PBEsol predicts that a neutral Ni vacancy in Pt3NiAl4 (R3) (under -0.5% of biaxial strain in the (0001) plane ({111} on the underlying cubic axes), 32-atom cell) (remark: doubtful) has an electronic DOS in a window of about ±0.4 eV centered on the Fermi energy of 0.205 states/eV per atom. r2SCAN gives a bismuth atom occupying a zirconium lattice site (Bi_Zr) in HfZrTiN₃ (P3m1) (1 in every 4 substituted) an electronic DOS in a window of about ±0.4 eV centered on the Fermi energy of 0.335 states/eV per atom. PBE gives a neutral titanium antisite on the silicon site (Ti_Si) (site 1 of 2) in TaTi₃Si₄ (Pmmm) (supercell of 32 atoms) an electronic DOS in a window of about ±0.4 eV centered on the Fermi energy of 0.643 states/eV per atom. PBEsol gives a phosphorus atom occupying an oxygen lattice site (P_O) (next to 2 Ru and 1 W) in WRuO₄ (P-42₁m) (1 in every 16 substituted) an electronic DOS in a window of about ±0.4 eV centered on the Fermi energy of 0.278 states/eV per atom. AM05 predicts that a neutral gold monovacancy (V_Au) in ScAu₃ (P6₃/mmc) (supercell of 24 atoms) has an electronic DOS in a window of about ±0.4 eV centered on the Fermi energy of 0.530 states/eV per atom. r2SCAN gives VMn₇N₂ (P4/mmm) (remark: doubtful) an electronic DOS in a window of about ±0.4 eV centered on the Fermi energy of 0.822 states/eV per atom, a DOS spin polarization near E_F of 13.78 % and a largest atomic spin magnetic moment of 3.253 Bohr magnetons. PBE gives neutral interstitial boron (Bᵢ) in Fe (I4/mmm) (supercell of 32 atoms) an electronic DOS in a window of about ±0.4 eV centered on the Fermi energy of 1.234 states/eV per atom, a DOS spin polarization near E_F of 2.23 %, a net spin magnetisation per cell of 2.274 Bohr magnetons and a largest atomic spin magnetic moment of 1.828 Bohr magnetons. PBEsol gives a neutral copper monovacancy (V_Cu) (2-fold site) in Cu₄O₃ (I4₁/amd) (supercell of 28 atoms) an electronic DOS in a window of about ±0.4 eV centered on the Fermi energy of 0.534 states/eV per atom and a largest atomic spin magnetic moment of 0.027 Bohr magnetons. PBEsol predicts that a sulfur atom occupying an arsenic lattice site (S_As) in BeGePAs (R3m) (doped with 25% sulfur) has an electronic DOS in a window of about ±0.4 eV centered on the Fermi energy of 0.148 states/eV per atom. PBE+D3(BJ) gives Br substituting for S in Zr2Pt3S2Se8 (P-3m1) (1 in 6) an electronic DOS in a window of about ±0.4 eV centered on the Fermi energy of 0.206 states/eV per atom. PBEsol predicts that an oxygen atom occupying a nitrogen lattice site (O_N) (site 2 of 2) in delta-MoN (P6₃mc) (doped with 4.17% oxygen) has an electronic DOS in a window of about ±0.4 eV centered on the Fermi energy of 0.391 states/eV per atom. PBE predicts that AuCuSnBi (P3m1) has an electronic DOS in a window of about ±0.4 eV centered on the Fermi energy of 0.401 states/eV per atom. PBEsol predicts that TlAg₃ (Fm-3m) (remark: doubtful) has an electronic DOS in a window of about ±0.4 eV centered on the Fermi energy of 0.276 states/eV per atom. PBE predicts that PtHg₄ (Im-3m) has an electronic DOS in a window of about ±0.4 eV centered on the Fermi energy of 0.198 states/eV per atom. PBE predicts that Hf3Zr2C5 (R-3m) has an electronic DOS in a window of about ±0.4 eV centered on the Fermi energy of 0.155 states/eV per atom, a shear modulus (VRH average) of 176.2 GPa, a Young's modulus E in the Hill approximation of 422.2 GPa, a C11 of 464.0 GPa, a C12 of 112.4 GPa and a C13 of 123.0 GPa. PBEsol predicts that Hf₂NbTi₅Si₈ (Pmm2) has an electronic DOS in a window of about ±0.4 eV centered on the Fermi energy of 0.576 states/eV per atom. PBEsol predicts that a neutral cadmium monovacancy (V_Cd) in Rh₂CdSn (Fm-3m) (supercell of 32 atoms) (remark: doubtful) has an electronic DOS in a window of about ±0.4 eV centered on the Fermi energy of 0.407 states/eV per atom. PBE predicts that Ge substituting for P in BaAl2P2 (P63/mmc) (6.25% Ge) has an electronic DOS in a window of about ±0.4 eV centered on the Fermi energy of 0.146 states/eV per atom. PBE predicts that Zr₃Ti₂Si₃ (P6₃/mcm) has an electronic DOS in a window of about ±0.4 eV centered on the Fermi energy of 0.606 states/eV per atom. r2SCAN+rVV10 predicts that a neutral native niobium interstitial (Nbᵢ) in Ba₂FeNbO₆ (Amm2) (supercell of 30 atoms) (remark: not the ground state) has an electronic DOS in a window of about ±0.4 eV centered on the Fermi energy of 0.166 states/eV per atom, a DOS spin polarization near E_F of -57.90 %, a net spin magnetisation per cell of 8.696 Bohr magnetons and a largest atomic spin magnetic moment of 3.461 Bohr magnetons. r2SCAN+D3(BJ) predicts that an arsenic atom occupying a selenium lattice site (As_Se) in 1T-TiSe₂ (1 in every 18 substituted) has an electronic DOS in a window of about ±0.4 eV centered on the Fermi energy of 0.237 states/eV per atom. LAK predicts that Ta₂CuPtAl₄ (Cmmm) has an electronic DOS in a window of about ±0.4 eV centered on the Fermi energy of 0.864 states/eV per atom. PBE gives a neutral Pt-on-Al antisite (11-fold site) in Pt2Al3 (P-3m1) (under -0.8% of biaxial strain in the (0001) plane, 45-atom cell) an electronic DOS in a window of about ±0.4 eV centered on the Fermi energy of 0.223 states/eV per atom. PBEsol gives MgTiB₄ (P6/mmm) an electronic DOS in a window of about ±0.4 eV centered on the Fermi energy of 0.164 states/eV per atom.